Simulation summary

When the initial uptake of AlCl3 after the inhibitor aniline (100 Pa; a layer with a one-molecule gap in each cell wherever it stays) on clean W(110) vs. amorphous SiO₂ with 4.1 OH/nm² (p_precursor = 10 Pa) is calculated with transition-state theory on optB88-vdW//r2SCAN+rVV10 (no better than guessing on published processes) (remark: r2SCAN+rVV10 missed its lab check on sticking probabilities; first steps on ideal surfaces, not a film's selectivity; one patch of a glass that a learned potential made; the reference surface relaxed to a lower form; the slab has a lower form; this approach missed its lab check on selectivity; uptake on SiO2 may be too high; uptake on W(110) may be too high), the log10 of the W(110)/SiO₂ uptake rate ratio at 150 °C is 0.0, the log10 of the W(110)/SiO₂ uptake rate ratio at 250 °C is 0.0 and the log10 of the W(110)/SiO₂ uptake rate ratio at 350 °C is 0.0.